When Nb at the Al position in InAl3As4 (space group P-43m, cubic) (atomically ordered alloy) is calculated with hybrid DFT (HSE06), the distance from the Nb atom to its nearest neighbour, As (charge +2) is 2.47 Å, the displacement of the Nb atom from the lattice site (charge +2) is 0.03 Å, the distance from the Nb atom to its nearest neighbour, As (charge +1) is 2.52 Å, the displacement of the Nb atom from the lattice site (charge +1) is 0.01 Å, the distance from the Nb atom to its nearest neighbour, As (charge 0) is 2.55 Å and the displacement of the Nb atom from the lattice site (charge 0) is 0.01 Å.